Calculated properties

Calculations on dissociation of adsorbed AlH(CH3)Cl into Al(CH3)Cl* and H* on Al-terminated NiAl(100) with r2SCAN+rVV10//rev-vdW-DF2 (remark: the same calculation in rev-vdW-DF2 missed its lab check) yield an ETS − EIS, with the adsorbed reactant as initial state of 0.47 eV and an apparent activation barrier, referenced to the gas-phase reactant of -2.31 eV.
Calculations on CH3CCHC(CH2)O* → CH2CCHC(CH2)O* + H* on Al/Cu-terminated η2-CuAl(001) (axes b < c < a) with rev-vdW-DF2 (remark: this method missed its lab check) yield an ETS − EIS, with the adsorbed reactant as initial state of 1.38 eV.
With rev-vdW-DF2, we obtain for the reaction MoOCl4* → MoCl4* + O* on Mo(110) precovered with 5.3 CO per nm² (1.12 nm² cell) (remark: this method missed its lab check on clean surfaces' barriers; a pose with a barely broken bond is lower; an adsorbed state may be short-lived; it may split as it lands; the saddle has no imaginary mode on a rigid slab; the layer rearranges into a higher form than its reference, and a lower one may exist; further bonds break past the saddle) an ETS − EIS, with the adsorbed reactant as initial state of 0.00 eV.
With r2SCAN+rVV10//rev-vdW-DF2, we obtain for the reaction Ti(N(CH3)2)2Cl2* → Ti(CH3NCH2)(N(CH3)2)Cl2* + H* on Si-terminated C54-TiSi2(111) precovered with 8.8 Si per nm² (surface cell area 1.36 nm²) (remark: the same calculation in rev-vdW-DF2 missed its lab check on clean surfaces' barriers) an ETS − EIS, with the adsorbed reactant as initial state of 1.07 eV and an apparent activation barrier, referenced to the gas-phase reactant of 0.07 eV.
Calculations on SiH3Cl* → SiH3* + Cl* on Ru/Si-terminated CsCl-type RuSi(110) with 12.3 F/nm² preadsorbed (surface cell area 0.97 nm²) with RPBE//rev-vdW-DF2 (remark: the surface itself rearranges; the layer rearranges into a lower form than its reference; an adsorbed state may be short-lived; it may split as it lands; the layer has a lower arrangement that the search missed; the barrier may be far too high, as the path may not begin at the reactant's lowest pose; counts from the reactant's rearranged layer; the top may be too high, as its layer is in a higher form than the reactant's; may include a further rebuilding of the surface; only an estimate, as no saddle converged; the reactant is unbound in this method, so this means little) yield an ETS − EIS, with the adsorbed reactant as initial state of 2.25 eV.
With optB88-vdW//rev-vdW-DF2, we obtain for H2O* dissociation to OH* and H* on the Rh(211) surface at a Cp precoverage of 1.7 nm⁻² (surface cell area 1.78 nm²) (remark: the same calculation in rev-vdW-DF2 missed its lab check on clean surfaces' barriers; the search may have missed a lower arrangement of the layer) an ETS − EIS, with the adsorbed reactant as initial state of 0.72 eV and an Ea,rev (from separately adsorbed products) of 1.22 eV.
Calculations on the reaction Hf(CpH)(NH2)Cl* → Hf(NH2)Cl* + CpH* on Hf/N-terminated HfN(100) with rev-vdW-DF2 (remark: this method missed its lab check; the barrier may be too low, as DFT didn't follow the whole path) yield an ETS − EIS, with the adsorbed reactant as initial state of 1.64 eV.
Calculations on the reaction CH3CH2OH* → CH2CH2OH* + H* on Ru(0001) precovered with 1.3 hfac per nm² (1.59 nm² cell, hfac: hexafluoroacetylacetonate) with optB88-vdW//rev-vdW-DF2 (remark: the same calculation in rev-vdW-DF2 missed its lab check on clean surfaces' barriers) yield an ETS − EIS, with the adsorbed reactant as initial state of 0.88 eV and an Ea,rev (from separately adsorbed products) of 0.86 eV.